Formula & Case & Method & Remark & Isotropic hyperfine interaction with the indium-115 nucleus [MHz] & Principal value of A(¹¹⁵In) with the smallest magnitude [MHz] & A_mid(¹¹⁵In) (hyperfine principal value of intermediate magnitude) [MHz] & Strongest principal hyperfine coupling to the indium-115 nucleus [MHz] \\
\hline
low-density non-crystalline InGaZnO4 (mass density 4.75 g/cm³) & In atom (neighbours O at 2.10, 2.11, 2.28, 2.29 and 2.32 Å; H at 1.90 Å; nearest metal In at 3.00 Å; 1.9 Å from the defect) at an O vacancy holding one H (charge 0; as H on metal; the missing O was bonded to 2 In and 1 Zn; nearest metals In at 1.6 Å, Zn at 2.4 Å, In at 2.4 Å, Ga at 3.0 Å and In at 3.7 Å) & DFT-r2SCAN & not checked against measurements; a learned potential made the glass; it may ionize in a larger cell; this method's Ga and In couplings were 30 to 70% too small in two measured radicals; the isotropic part lacks core polarization; this form is never the stable one in HSE06 & 727 & 701 & 704 & 775 \\